Task: estimate the DFT (PBEsol) result for the (11-20) GaAl<sub>3</sub>Sb<sub>4</sub> surface (space group R3m) (8.7 Å slab).
Answer: average distance from each atom to its closest neighbor 2.654 Å, slab thickness between the outermost nuclei 7.168 Å and shortest interatomic distance 2.630 Å

Q: What does rSCAN give for TaSiC<sub>2</sub> (space group P6<sub>3</sub>mc)?
A: The density of states N(E) averaged over approximately E<sub>F</sub> ± 0.4 eV is 0.334 states/eV per atom.

Q: What does DFT (PBEsol) give for the (100) WMo surface (space group Cmmm) (7.9 Å slab)?
A: The density of states N(E) averaged over approximately E<sub>F</sub> ± 0.2 eV is 1.335 states/eV per atom.

Task: estimate the DFT-LDA result for the (11-20) HfWN<sub>2</sub> surface (space group P-6m2) (8.8 Å slab) (remark: doubtful: it includes the strain energy of another functional's geometry).
Answer: E<sub>surf</sub> 2.83 J m-2

Task: estimate the DFT (PBE) result for the (110) WGeSi surface (space group I4mm) (11.5 Å slab).
Answer: E<sub>surf</sub> 1.96 J m-2

Q: What does r2SCAN meta-GGA give for a nanosheet of rhombohedral Bi<sub>2</sub>Te<sub>3</sub> (2 ML)?
A: The electron affinity χ is 4.38 eV.
In the lab, Bi2Te3 (R-3m) shows an electron affinity of 5.2 eV.

Task: estimate the DFT (PBEsol) result for Sc<sub>2</sub>ZnSnO<sub>6</sub> (space group R3).
Answer: lattice parameter a 5.305 Å and length of lattice vector c 14.25 Å

Q: What does DFT (PBE) give for a nanosheet of WTe<sub>2</sub> (space group R3m) (2 ML)?
A: The calculated minimum vertical band gap is 0.945 eV.

Q: What does HSEsol give for the (11-20) Si<sub>2</sub>GeSn surface (space group P3m1) (H-terminated 6.2 Å slab)?
A: The calculated minimum vertical band gap is 3.055 eV.

Task: estimate the PBEsol+D3(BJ) result for Mg<sub>4</sub>SnPbO<sub>8</sub> (space group F-43m).
Answer: calculated energy gap 0.93 eV

Task: estimate the DFT (PBE) result for Cs<sub>3</sub>KAg<sub>2</sub>SbBi (space group Pm).
Answer: theoretical density 4.774 g/cc, average distance from each atom to its closest neighbor 3.307 Å, lattice parameter a 6.975 Å, b lattice parameter 6.862 Å, length of lattice vector c 7.477 Å and ∠(a, c) of the conventional cell 106.9 °

Q: What does r2SCAN meta-GGA give for a neutral missing Ge atom (next to 1 Ge and 3 Si) in Ge<sub>2</sub>Si (space group Cm) (supercell size: 30 atoms) (remark: doubtful)?
A: The cell spin magnetic moment is 0.497 μB and the largest atomic spin magnetic moment is 0.102 μB.

Q: What does DFT (PBEsol) give for the (010) surface of Sb4Se3Te3 (space group C2/m) (4.2 Å film)?
A: The valence band maximum below the vacuum level is 5.07 eV.

Task: estimate the DFT (PBEsol) result for Sb substituting for As (next to 2 Hf and 4 Mo) in HfMoAs2 (space group Imm2) (1 in 18) (remark: doubtful: the average over energy may be far from the value at the Fermi level itself, and can even change the other way).
Answer: density of states N(E) averaged over approximately E<sub>F</sub> ± 0.4 eV 0.279 states/eV per atom

Task: estimate the DFT (PBE) result for a Zn substitutional on Co in Fe<sub>2</sub>Co<sub>2</sub>PtNi<sub>3</sub> (space group P4mm) (1 out of 8).
Answer: density of states N(E) averaged over approximately E<sub>F</sub> ± 0.4 eV 0.847 states/eV per atom, spin polarization around the Fermi energy -51.58 %, cell spin magnetic moment 42.99 μB and largest atomic spin magnetic moment 2.939 μB

Q: What does PET-OMat-S (machine-learned potential) give for In<sub>4</sub>Y<sub>2</sub>ScAlN<sub>8</sub> (space group P3m1)?
A: The Hill-averaged shear modulus G<sub>H</sub> is 46.74 GPa, the Young's modulus (Voigt–Reuss–Hill average) is 124.2 GPa, the C<sub>11</sub> is 187.5 GPa, the C<sub>12</sub> is 90.52 GPa, the C<sub>13</sub> is 88.74 GPa and the C<sub>33</sub> is 180.0 GPa.

Q: What does DFT-LDA give for WMoIrCoCu<sub>4</sub> (space group Amm2) (remark: doubtful: it includes the strain energy of another functional's geometry)?
A: The formation energy per atom is 0.20 eV/atom.

Task: estimate the PW91 result for the (0001) beta-Si<sub>3</sub>N<sub>4</sub> surface (4.4 Å slab).
Answer: valence band maximum below the vacuum level 5.90 eV

Q: What does MACE-MPA-0 (machine-learned potential) give for Y<sub>2</sub>ScNbO<sub>7</sub> (space group Cm)?
A: The Hill-averaged shear modulus G<sub>H</sub> is 34.73 GPa, the Young's modulus (Voigt–Reuss–Hill average) is 93.59 GPa, the Voigt-Reuss-Hill Poisson ratio ν<sub>VRH</sub> is 0.347, the polycrystalline longitudinal sound velocity is 6.135 km s⁻¹, the isotropic aggregate V<sub>S</sub> is 2.967 km s⁻¹ and the Debye temperature derived from elastic moduli is 391.0 K.

Q: What does r2SCAN meta-GGA give for AgCu<sub>2</sub>Sn (space group Cmcm)?
A: The atomic volume is 15.7 Å³ per atom.

Q: What does DFT-LDA give for ZnInAl<sub>3</sub> (space group P-1)?
A: The calculated energy gap is 0.00 eV.

Task: estimate the PET-OMAD-S (machine-learned potential) result for the (010) Zn<sub>4</sub>S<sub>3</sub>Se surface (space group Cm) (3.8 Å slab).
Answer: E<sub>surf</sub> 0.36 J m-2

Q: What does rSCAN give for a neutral missing Pb atom in galena (PbS) (32-atom supercell, S-rich conditions) (remark: doubtful: it includes the strain energy of another functional's geometry)?
A: The formation energy E<sub>f</sub> is 1.38 eV.

Q: What does DFT (PBEsol) give for the (100) ZrGeTe surface (space group P4/nmm) (3.9 Å slab)?
A: The average distance from each atom to its closest neighbor is 2.701 Å, the slab thickness between the outermost nuclei is 3.587 Å and the shortest interatomic distance is 2.453 Å.